{"compound": "RuGe2", "space_group": "C2/m, no. 12", "method": "DFT (r2SCAN)", "bulk modulus divided by modulus of rigidity": 1.51, "longitudinal wave speed cL [km s⁻¹]": 5.76, "transverse sound velocity [km s⁻¹]": 3.41, "average elastic wave velocity vm [km s⁻¹]": 3.78, "Debye temperature [K]": 446, "lower limit of lattice thermal conductivity [W/(m K)]": 1.1}
{"compound": "TiRuRhIr", "space_group": "Pmmm", "method": "DFT (r2SCAN)", "remark": "metallic, and in good metals electrons carry most of the heat", "bulk modulus divided by modulus of rigidity": 1.98, "longitudinal wave speed cL [km s⁻¹]": 5.98, "transverse sound velocity [km s⁻¹]": 3.28, "average elastic wave velocity vm [km s⁻¹]": 3.66, "Debye temperature [K]": 451, "lower limit of lattice thermal conductivity [W/(m K)]": 1.2}
{"compound": "SrIrAuGa2", "space_group": "P4/nmm, no. 129", "method": "DFT (r2SCAN)", "remark": "metallic, and in good metals electrons carry most of the heat", "bulk modulus divided by modulus of rigidity": 4.73, "longitudinal wave speed cL [km s⁻¹]": 3.56, "transverse sound velocity [km s⁻¹]": 1.44, "average elastic wave velocity vm [km s⁻¹]": 1.64, "Debye temperature [K]": 179, "lower limit of lattice thermal conductivity [W/(m K)]": 0.48}
{"compound": "LaMg2Ir", "space_group": "Cmcm, no. 63", "method": "DFT (r2SCAN)", "remark": "metallic, and in good metals electrons carry most of the heat", "bulk modulus divided by modulus of rigidity": 2.45, "longitudinal wave speed cL [km s⁻¹]": 3.76, "transverse sound velocity [km s⁻¹]": 1.94, "average elastic wave velocity vm [km s⁻¹]": 2.17, "Debye temperature [K]": 227, "lower limit of lattice thermal conductivity [W/(m K)]": 0.53}
{"compound": "NbMn4Ga", "space_group": "F-43m, no. 216", "method": "DFT (r2SCAN)", "remark": "metallic, and in good metals electrons carry most of the heat", "bulk modulus divided by modulus of rigidity": 1.54, "longitudinal wave speed cL [km s⁻¹]": 5.24, "transverse sound velocity [km s⁻¹]": 3.09, "average elastic wave velocity vm [km s⁻¹]": 3.43, "Debye temperature [K]": 429, "lower limit of lattice thermal conductivity [W/(m K)]": 1.1}
{"compound": "C4H6AgN3O3S", "space_group": "P-1", "method": "r2SCAN+rVV10", "bulk modulus divided by modulus of rigidity": 2.12, "longitudinal wave speed cL [km s⁻¹]": 3.58, "transverse sound velocity [km s⁻¹]": 1.93, "average elastic wave velocity vm [km s⁻¹]": 2.15, "Debye temperature [K]": 293, "lower limit of lattice thermal conductivity [W/(m K)]": 0.87}
{"compound": "La4CuIn12", "space_group": "Im-3m, no. 229", "method": "DFT (r2SCAN)", "remark": "metallic, and in good metals electrons carry most of the heat", "bulk modulus divided by modulus of rigidity": 1.87, "longitudinal wave speed cL [km s⁻¹]": 3.67, "transverse sound velocity [km s⁻¹]": 2.05, "average elastic wave velocity vm [km s⁻¹]": 2.28, "Debye temperature [K]": 229, "lower limit of lattice thermal conductivity [W/(m K)]": 0.49}
{"compound": "Nd2NiB10", "space_group": "Pbam, no. 55", "method": "DFT (r2SCAN)", "remark": "metallic, and in good metals electrons carry most of the heat", "bulk modulus divided by modulus of rigidity": 1.28, "longitudinal wave speed cL [km s⁻¹]": 8.27, "transverse sound velocity [km s⁻¹]": 5.12, "average elastic wave velocity vm [km s⁻¹]": 5.64, "Debye temperature [K]": 776, "lower limit of lattice thermal conductivity [W/(m K)]": 2.2}